According to DFT-PBEsol, the Crᵢ defect in silicon (Si) (+1 charge state with 5 unpaired e⁻) has a distance from Cr to Si (the 4 nearest Si) of 2.46 Å, a stretching force constant between Cr and Si (the 4 nearest Si) of 4.7 eV/Å², a distance from Cr to Si (the 5th to 10th nearest Si) of 2.72 Å and a stretching force constant between Cr and Si (the 5th to 10th nearest Si) of 1.3 eV/Å². According to transition-state theory on rev-vdW-DF2//r²SCAN+rVV10, the reaction MoF5* + H2 → MoHF4* + HF on AlN(0001) with 0.75 ML NH₂ and 0.25 ML NH₃ on the surface Al atoms, after the reaction N-H* + MoF₆ → N-MoF₅* + HF (1.00 nm² surface unit cell, gas-phase pressure of 10 Pa) (remark: not checked against measurements; a lower path may exist; the adsorbed by-product has given its proton to another atom; the polar slab has an unscreened field; the precursor's own reaction is doubtful; the reference surface relaxed to a lower form) has a log10 of the reverse rate constant in s⁻¹ (250 °C) of 9.6. According to harmonic transition-state theory on rev-vdW-DF2, the reaction SiH2I2* → SiHI2* + H* on Si-terminated TiSi(210) (axes b < c < a) (remark: this method missed its lab check on barriers; a bond is so stretched that an adsorbate may be little more than its pieces; it probably has a faster way to split) has a log10 of the backward rate constant in s⁻¹ (300 °C, per site at unit coverages) of 9.0. At the RPBE-D3//r²SCAN+rVV10 level, O3 adsorbed on bare α-Al2O3(0001) (coverage 0.73 per nm², intact) shows an adsorption energy (negative if bound) of -0.96 eV. At the r²SCAN+rVV10 level, benzotriazole adsorbed on bare θ-TaN(0001), ending in Ta (coverage 1.12 per nm², intact) (remark: the surface is metastable, as it has a lower form) shows a net Bader charge on the adsorbate of -2.77 e and a work function change on adsorption of -1.51 eV. At the r²SCAN+rVV10 level, antipolar Pbca-HfO₂ with 50% of the host cations replaced by zirconium (zero stress, one Hf₁₆Zr₁₆O₆₄ special quasirandom structure (SQS)) (remark: not checked against measurements) shows an energy relative to the polar Pca21 phase of -16.8 meV per formula unit. According to optB88-vdW//rev-vdW-DF2, the CH₃O(ads) layer on MoSi₂(110) (tetragonal phase, Mo/Si-term.) (A = 1.25 nm²) (remark: not checked against measurements; the surface itself rearranges) has a mean formation energy per adsorbate (9.6 per nm², against CH4(g), H2O(g) and H2(g)) of 0.38 eV. According to DFT-PBEsol, a 2-atom cluster of manganese on an α-cristobalite SiO₂(101) slab terminated with 4.9 single silanols nm⁻² (most stable cluster geometry obtained, surface reaction not included) (remark: the same calculation in r2SCAN+rVV10 missed its lab check) has a binding energy per atom against isolated adatoms (positive if bound) of 0.34 eV, an energy to detach one atom as an isolated adatom of 0.68 eV and a binding energy per atom against free atoms (positive if bound) of 0.82 eV.